At the CCSD(T)//ωB97X-D3(BJ) level, electron-impact ion-pair formation from gas-phase CHClI giving CClI⁺ and H⁻ (remark: not checked against measurements) shows a thermochemical onset at 0 K of 11.60 eV.
According to r2SCAN-D4//ωB97X-D3(BJ), the gas-phase dissociative ionization e⁻ + COF2 → CF2 + O⁺ + 2 e⁻ (remark: not checked against measurements) has a thermochemical onset at 0 K of 20.67 eV.
According to r2SCAN-D4//ωB97X-D3(BJ), the gas-phase dissociative electron attachment e⁻ + VMe3 → VMe2⁻ + CH3 (remark: not checked against measurements) has a thermochemical onset at 0 K of 1.55 eV.
At the PBE0-D3(BJ)//ωB97X-D3(BJ) level, the gas-phase dissociative electron attachment e⁻ + SiMeBr → SiBr⁻ + CH3 (remark: not checked against measurements) shows a thermochemical onset at 0 K of 1.59 eV.